First-principles data

## gas-phase reaction Sn(NMe2)3(OH) → Sn(NMe2)2(OH) + NMe2
PBE0-D3(BJ) results
remark: not checked against measurements
bond-breaking enthalpy at 298 K: 210.3 kJ mol⁻¹
reaction entropy change at 298 K, 1 bar: 192 J/(mol K)

## gas-phase reaction MoCl5(NCO) → MoCl5 + NCO
ωB97M(2)//PBE0-D3(BJ) results
remark: not checked against measurements
bond-breaking enthalpy at 298 K: 169.5 kJ mol⁻¹

## gas-phase reaction ZnFCl → ZnCl + F
CCSD(T)//PBE0-D3(BJ) results
bond-breaking enthalpy at 298 K: 511.4 kJ mol⁻¹

## gas-phase reaction LaCl3(C2H4) → LaCl3 + C2H4
r2SCAN-D4//PBE0-D3(BJ) results
remark: not checked against measurements
bond-breaking enthalpy at 298 K: 58.5 kJ mol⁻¹